A magnesium dopant on an aluminum site (next to 4 As) in ordered In₀.₆Al₀.₄As₀.₈Sb₀.₂ [C2] (1 in 6) was studied in SCAN+rVV10 (remark: doubtful: it includes the strain energy of another functional's geometry), where its ΔE_sub equals 0.29 eV.

Within PBEsol, Ti₆InBi [Pm3̄] is found to have an electronic DOS in a window of about ±0.4 eV centered on the Fermi energy of 1.481 states/eV per atom.

The (11-20) surface of RbCrVCl6 [P312] (9.3 Å film) was studied in LDA, where its maximum spin magnetic moment on a single atom equals 3.435 μB.

A phosphorus dopant on a sulfur site (site 2 of 6) in ordered Cd₀.₃₇₅Zn₀.₆₂₅S₀.₇₅Te₀.₂₅ [P3m1] (1 in 18) was studied in r2SCAN, where its length of lattice vector a equals 4.051 Å, its c-axis lattice parameter equals 26.86 Å, its ⟨d_NN⟩ (dopant site, 4-fold coordination) equals 2.465 Å and its relative variation of the volume per atom equals -0.181 %.